Computed values

Compound  Symmetry  Case  Method  Remark  WF [eV]
MnP  Pnma, No. 62  (001) surface, 8.7 Å thin film  DFT-PBE  doubtful  5.20
RuCuAl  F-43m  (110) surface, 4.0 Å film  DFT-PBEsol  -  4.34
Mg₂Ca  P6₃/mmc, No. 194  (101̄0) surface, 10.8 Å thin film  DFT-PBE  -  3.06
TaNbC2  -  (10-10) film, about 8 Å thick, with P for the outermost C  DFT-PBE  -  4.95